First-principles data

compound	system	theory	remark	change in electron Schottky barrier height on polarization reversal (P away from minus toward the electrode) [eV]
short-circuited TiN(111)/Hf0.5Zr0.5O2(001)/TiN(111) capacitor with a polar Pca2_1 film and Ti-terminated electrodes	8 cation planes thick, ordered alloy, rock-salt TiN strained to fit the film, abrupt single-domain model, polarization counted from cubic fluorite, with 1/2 N added for each outermost cation at its top interface, at the bottom electrode	PBEsol on r2SCAN+rVV10 geometries	the same calculation in r2SCAN+rVV10 missed its lab check; a band edge is near the Fermi level in r2SCAN+rVV10, so carriers may spill into the film; includes any change in the interface's bonding	0.28